Computed values

crystal, symmetry, method, electronic density of states near the Fermi level (within about 0.4 eV) [states/eV per atom]
LaPd6Cu6, C2/m, optB88-vdW, 0.317